Simulation summary

| formula | symmetry | functional | result |
|---|---|---|---|
| Pr2O2(CN2) | No. 164 | DFT-r2SCAN | number of electrons in occupied 2p states per N atom 3.9; centroid of the occupied N 2p PDOS (E_VBM = 0) -2.72 eV |
| CePd3As2 | C2/m | DFT-r2SCAN | DOS(EF) 0.47 per eV per atom |
| C12H8CuN10 | No. 14 | DFT-HSE06 | calculated Eg^dir 4.00 eV |
| Ba6Sn2F | No. 14 | DFT-HSE06 | calculated Eg 0.00 eV |
| MgSb2S4 | No. 12 | r²SCAN+rVV10 | energy spacing of the two uppermost valence bands 0.30 eV |
| Cr2Ni9Ge | No. 123 | DFT-r2SCAN | bulk modulus 199 GPa |
| CsScSnF6 | No. 143 | DFT-r2SCAN | electron effective mass for density of states calculations 1.7 m_e; effective density of states in the conduction band at 300 K 5.5e+19 cm⁻³; gap to the next-higher conduction band 0.42 eV; valence-band hole effective mass 4.3 m_e; density of states effective mass of holes 8.2 m_e; effective DOS Nv (T = 300 K) 5.8e+20 cm⁻³ |
| SrLaRh2O6 | No. 31 | DFT-r2SCAN | logarithmic derivative of the magnetic moment with respect to volume 0.15; hydrostatic bulk modulus 184 GPa |